Within OFR2, RuIrCu in P4/nmm is found to have a DOS within ~0.2 eV of E_F of 0.766 states/eV per atom.
tetragonal Si5GeSn4 in I-4m2, #119 (P = 4 GPa) was studied in HSE06, where its computed direct band gap equals 0.757 eV.
monoclinic In2Sc3P4N in Cm, #8 was studied in HSE12s (remark: doubtful: it includes the strain energy of another functional's geometry), where its ΔE_mix vs. C2/m In2Sc3N5 and C2/m In2Sc3P5 equals 95.36 meV per atom.
rhombohedral CsIrTe2 in R-3m, #166 was studied in SevenNet-l3i5 (machine-learned potential), where its formation enthalpy equals -0.5 eV/atom.